First-principles data

Task: estimate the HSE06 result for a (0001) film of Rh2In3 (about 11 Å thick) (remark: doubtful).
Answer: WF 4.25 eV

Q: What does EV93 give for the (110) surface plane of Ti2MoPd (Fm-3m, no. 225) (film thickness 6.6 Å)?
A: The WF is 3.92 eV.

Task: estimate the PBEsol result for Nb substituting for Mo in alpha-MoB2 (P6/mmm) (12.5% Nb).
Answer: density of states within about 0.4 eV of the Fermi energy 0.472 states/eV per atom

Q: What does HSE06 give for In substituting for Ga in MgPt5Ga (P4/mmm) (1 in 4)?
A: The energy of substitution is 0.98 eV.

Q: What does HSE06 give for the (010) surface of Y2Te3 (Fddd) (12.1 Å film)?
A: The calculated lowest direct bandgap is 1.512 eV.

Q: What does PBEsol give for a neutral Ti-site vacancy in TiCo7 (Fm-3m, no. 225) (simulation box of 32 atoms) (remark: doubtful)?
A: The density of states within about 0.4 eV of the Fermi energy is 1.257 states/eV per atom, the spin polarization P close to the Fermi level is -44.18 %, the net μ_spin per cell is 36.78 Bohr magnetons and the max. atomic spin moment ms is 1.543 Bohr magnetons.

Task: estimate the BLYP result for the (100) surface plane of BaSr3Pd (I4mm, no. 107) (film thickness 12.1 Å).
Answer: calculated E_gap 0.00 eV

Q: What does PBEsol give for V2ZrCrN4 (Pmmm, no. 47) (remark: doubtful)?
A: The density of states within about 0.4 eV of the Fermi energy is 0.655 states/eV per atom, the spin polarization P close to the Fermi level is -19.81 %, the VRH shear modulus G is 144.4 GPa, the Young's modulus E in the Hill approximation is 367.6 GPa, the maximum zone-centre phonon frequency ω_max of the modelled cell is 641.2 1/cm and the max. atomic spin moment ms is 1.792 Bohr magnetons.

Task: estimate the PBEsol result for Co8Fe5RuNi2 (Fmm2, no. 42).
Answer: magnetic moment 1.56 Bohr magnetons per atom

Task: estimate the HSE12s result for the (100) surface plane of V2MoB4 (Immm, no. 71) (film thickness 7.5 Å).
Answer: WF 4.62 eV

Q: What does HSE06 give for a neutral In-site vacancy in MgZr9In2 (P4/mmm, no. 123) (24-site supercell, all Δμ = 0 relative to the elemental phases) (remark: doubtful: it includes the strain energy of another functional's geometry)?
A: The E_form is 4.24 eV.

Task: estimate the LDA result for ScMo2Al4 (I4/mmm, no. 139).
Answer: average volume per atom 15.8 A^3/atom